First-principles data

Within rev-vdW-DF2, the reaction Ru(dmbd)(CO)2* → Ru(CO)2* + dmbd* on Ru(10-15) (dmbd: 2,3-dimethylbutadiene) (remark: this method puts whole depositions too far uphill; a bond is so stretched that an adsorbate may be little more than its pieces) is found to have a reaction energy (each species adsorbed separately) of -0.16 eV.
Within rev-vdW-DF2, an ordered monolayer of the thiol C11H24OS (R-SH → RS* + H*, R = 11-hydroxyundecyl, H* on a surface anion) on pristine m-HfO<sub>2</sub>(001) (2.53 molecules per nm², 2 per cell) (remark: not checked against measurements; includes a rearrangement of the surface) is found to have a reaction energy per molecule (from the uncoated surface and the gas, negative if favourable) of -2.40 eV and a reaction energy per area (from the uncoated surface and the gas, negative if favourable) of -6.1 eV/nm².
*CH<sub>2</sub>CO → *CH<sub>2</sub>C + *O over Ir(211) was studied in optB88-vdW//rev-vdW-DF2 (remark: not checked against measurements), where its reaction energy (each species adsorbed separately) equals -0.45 eV.
gaseous SnHF (name: fluorohydridotin) was studied in binary-encounter-Bethe (BEB) theory on Hartree-Fock orbitals with an ωB97M-V threshold (remark: not checked against measurements), where its total electron-impact ionization cross section at 10 eV equals 0.101 Å², its total electron-impact ionization cross section at 12 eV equals 0.555 Å², its total electron-impact ionization cross section at 15 eV equals 1.19 Å², its total electron-impact ionization cross section at 20 eV equals 2.36 Å², its total electron-impact ionization cross section at 30 eV equals 3.92 Å² and its total electron-impact ionization cross section at 50 eV equals 5.00 Å².
A Ru atom (bonded to 7 C) of gaseous tricarbonyl(1,3-cyclohexadiene)ruthenium (Ru(chd)(CO)3) (isolated molecule) was studied in HSE06 ΔSCF on r2SCAN+rVV10 geometries (remark: its lab check passed, but lacked some of these elements; less sure for a transition metal in a compound), where its core-level Ru 3d5/2 binding-energy shift (relative to Ru bonded to 10 C in gaseous RuCp2) equals 1.50 eV.
The Si<sub>Ga</sub>–V<sub>Zn</sub> complex in monoclinic indium gallium zinc oxide (P2/m, #10) (Ga and Zn ordered in rows, charge 0, spin 1/2, about C1 symmetry, nucleus: O with 3 In at 2.09 to 2.10 Å, 3.07 Å from the atom with the most spin) was studied in HSE06 hybrid DFT (remark: this charge is never the stable one), where its principal ¹⁷O hyperfine value (smallest in size) equals -2.70 MHz, its principal ¹⁷O hyperfine value (middle in size) equals -2.93 MHz, its principal ¹⁷O hyperfine value (largest in size) equals -18.7 MHz and its core-polarization part of the isotropic ¹⁷O hyperfine coupling equals 4.29 MHz.
the loss of one O atom from adsorbed HCO to the Mo(110) surface, leaving CH* and O*, at an oxygen precoverage of 10.7 atoms per nm² (1.12 nm² cell) was studied in RPBE//rev-vdW-DF2 (remark: the layer has a lower arrangement that the search missed; the barrier may be far too high, as the path may not begin at the reactant's lowest pose), where its activation barrier from the adsorbed reactant equals 1.48 eV, its reverse activation barrier from the separately adsorbed products equals 2.77 eV and its energy of the transition state less that on the clean surface, both relative to the gas equals 1.67 eV.
Within rev-vdW-DF2, the reaction Al(CH3CH(CH2)CH3)2(N(CH3)2)* → Al(CH3CH(CH2)CH3)2* + N(CH3)2* on Al-terminated γ-TiAl(110) (remark: this method puts whole depositions too far uphill) is found to have a reaction energy (each species adsorbed separately) of 0.02 eV.
Within GGA-PBEsol, B hopping between interstitial positions in baddeleyite (zirconium oxide) (path: the lowest for long-range travel along one line, charge +3) (remark: not checked against measurements) is found to have a migration barrier of 0.56 eV.
CH<sub>3</sub>C(O)CHC(CH<sub>2</sub>)O* -> CH<sub>3</sub>C(O)CHCCH<sub>2</sub>* + O* on IrSi(011) with Si termination, in the b < a < c setting was studied in RPBE//rev-vdW-DF2 (remark: not checked against measurements), where its reaction energy (each species adsorbed separately) equals 0.71 eV.
tetragonal dihafnium silicide (I4/mcm, #140) was studied in r2SCAN meta-GGA (remark: not checked against measurements), where its product ρλ of resistivity and mean free path (constant mean free path, along a) equals 31.7 ×10⁻¹⁶ Ω m², its product ρλ of resistivity and mean free path (constant mean free path, along c) equals 11.9 ×10⁻¹⁶ Ω m² and its product ρλ of resistivity and mean free path (constant mean free path, averaged over directions) equals 20.4 ×10⁻¹⁶ Ω m².
Within rev-vdW-DF2, the transfer of (CH<sub>3</sub>)<sub>3</sub>CNH<sub>2</sub> from adsorbed Mo((CH<sub>3</sub>)<sub>3</sub>CNH<sub>2</sub>)(NH<sub>2</sub>) to the Mo/N-terminated β-Mo<sub>2</sub>N(001) surface to leave adsorbed Mo(NH<sub>2</sub>) (remark: this method puts whole depositions too far uphill) is found to have a reaction energy (each species adsorbed separately) of 0.04 eV.
Be<sub>Si</sub> in 4H-carborundum (on the hexagonal site of Si, net spin 1 μB at charge -1 and 0 μB at charge -2) was studied in HSE06 hybrid DFT (remark: the carrier changes its orbital on the way; from an extrapolated curve; such barriers missed their lab check, and real ones can be far lower), where its classical capture barrier from the configuration-coordinate curves (hole capture at charge -2) equals 0.26 eV.
the gas-phase dissociation Mo(EtCp)(CO)(NO) → Mo(EtCp)(CO) + NO was studied in r2SCAN-D4//ωB97X-D3(BJ) (remark: not checked against measurements), where its bond dissociation energy at 0 K equals 3.74 eV.
Within RPBE//rev-vdW-DF2, adsorbed SiFI on Ni–Si-terminated NiSi(010) (lattice constants ordered b < a < c) (remark: the same calculation in rev-vdW-DF2 missed its lab check; some starts fell apart, so it may be short-lived) is found to have a formation energy (against HF(g), SiH4(g), HI(g) and H2(g)) of -2.45 eV.
A C atom (in a molecule with no bond to the surface; bonded to H and 2 O) of intact adsorbed HCOOH on hydroxylated α-Al<sub>2</sub>O<sub>3</sub>(0001) termination with 15.3 μ-OH/nm² (coverage 0.73 per nm²) was studied in r2SCAN ΔSCF on r2SCAN+rVV10 geometries (remark: not checked against measurements; less sure, as electrons probably drifted into a level that the hole pulls down), where its core-level C 1s binding-energy shift (relative to C bonded to H and 2 O in gaseous HCOOH) equals -2.05 eV and its final-state (screening) part of the C 1s shift (relative to C bonded to H and 2 O in gaseous HCOOH) equals -1.40 eV.